DFT results

HSE06 gives KB2AsO6 (Cc) a formation energy from the elements of -1.97 eV atom⁻¹.
r2SCAN gives TiCr₂ (I4/mmm) a formation energy from the elements of 0.07 eV atom⁻¹.
r2SCAN predicts that Pb(BF₄)F (P-42₁m) has a formation energy from the elements of -2.81 eV atom⁻¹.
HSEsol gives NaBeAs (P-6m2) a formation energy from the elements of -0.46 eV atom⁻¹.